Within DFT (r2SCAN), Co3NiTe8 in P2/m, #10 is found to have an incompressibility of 68 GPa.